Calculated properties

| Crystal | Space group | Method | Result |
|---|---|---|---|
| Mn<sub>2</sub>BaRb<sub>3</sub>F<sub>9</sub> | P-3m1 | r²SCAN+U shifted to the HSE06 gap | photon energy at which the direct absorption coefficient reaches 1 μm⁻¹ 6.49 eV; calculated offset of the absorption onset above the band gap 1.77 eV; photon energy at which the direct absorption coefficient reaches 10 μm⁻¹ 7.71 eV; direct-transition absorption coefficient α(589 nm) 0.00 per μm; maximum theoretical PV efficiency for a 0.5-micrometer-thick absorber (direct absorption only) 0.0 % |
| NpYGe<sub>2</sub>O<sub>8</sub> | I-4m2 | r²SCAN | Np-site μ<sub>spin</sub> magnitude (incl. SOC) 1.69 Bohr magnetons; net spin magnetic moment including spin–orbit interaction 1.84 μB per formula unit |
| Tl<sub>3</sub>YP<sub>2</sub>O<sub>8</sub> | P-3m1 | r²SCAN | hole effective mass m<sub>h</sub>* in the (001) plane 4.0 m₀; hole effective mass along the c axis 9.5 m₀ |
| YTiCo | P4/nmm | r²SCAN | EFG V<sub>zz</sub> (Y) 0.79 ×10²¹ V/m²; EFG asymmetry parameter η at the Y site 0.00; EFG V<sub>zz</sub> (Ti) 3.04 ×10²¹ V/m²; EFG asymmetry parameter η at the Ti site 0.00; magnitude of the Ti quadrupole coupling constant 18.2 MHz; highest nuclear quadrupole resonance frequency of titanium 3.90 MHz |
| CrNdAsO | P4/nmm | r²SCAN | DOS at the Fermi level 0.45 per eV per atom |
| C<sub>24</sub>H<sub>38</sub>N<sub>6</sub>O<sub>4</sub>P<sub>2</sub>PdS<sub>4</sub> | P-1 | r²SCAN+rVV10 | S 3p orbital occupancy per atom 4.4; centre of gravity of the occupied S 3p states with respect to the top of the valence band -2.34 eV |
| tetragonal VPrO<sub>4</sub> | I4<sub>1</sub>/amd | r²SCAN | effective mass of electrons 1.10 m₀ |
| MnCa<sub>2</sub>Cl<sub>6</sub> | Pnnm | r²SCAN+U+rVV10 | volume per atom 26.2 Å3/atom |
| Ga<sub>4</sub>Pd<sub>2</sub>MgSr | R-3m | r²SCAN | calculated E<sub>gap</sub> 0.00 eV |
| ReSbO<sub>2</sub>F<sub>8</sub> | P2<sub>1</sub>/c | r²SCAN+rVV10 | volume per atom 13.3 Å3/atom |
| Pd<sub>4</sub>La<sub>2</sub>Sb<sub>3</sub>P | P-4m2 | r²SCAN | volume per atom 21.8 Å3/atom |
| C8H14CuN4O6 | P21 | r²SCAN+rVV10 shifted to the HSE06 gap | refractive index extrapolated to infinite wavelength 1.62; optical permittivity ε<sub>opt</sub> 2.62; real refractive index (589 nm) 1.64; Δn(λ → ∞) 0.194; birefringence (λ = 589 nm) 0.206; Abbe number 57 |